| Formula | Method | Remark | Result |
|---|---|---|---|
| PrB₆(111) grown on InBi(001) | r2SCAN+rVV10 | - | W_sep 0.543 J/m²; minimum interfacial distance 2.69 Å; work function difference (PrB₆ minus InBi) -0.356 eV |
| Cu(111) grown on Hf₅Si₃(0001) | r2SCAN+rVV10 | - | W_sep 3.52 J/m²; minimum interfacial distance 2.29 Å; work function difference (Cu minus Hf₅Si₃) 1.62 eV |
| V₂Se₉(110)/AgIn₅Se₈(001) stack | r2SCAN+rVV10 with HSE06 band edges | - | valence band step from AgIn₅Se₈ to V₂Se₉ 0.222 eV; conduction band step from AgIn₅Se₈ to V₂Se₉ 0.575 eV |
| ZrO₂(100) (polar orthorhombic hafnia type) covered by Sn(100) | r2SCAN+rVV10 | this method failed a lab check: a work of adhesion's change between two substrates | W_sep 0.540 J/m²; effective work of adhesion min(W_sep, 2γ_metal) 0.545 J/m²; contact angle (CA) 94.8 deg |